Computed values

crystal & symmetry & case & method & remark & total nitrogen spin population [electrons] & total antimony spin population [electrons] & total silicon spin population [electrons] \\
\hline
β-Si3N4 & P63/m & Sb on N's site, charge -3, spin 1/2, on the N site with 3 Si at a mean 1.74 Å, about C1 symmetry & PBEsol on HSE06 geometries & this charge is never the stable one & 0.34 & 0.22 & 0.44 \\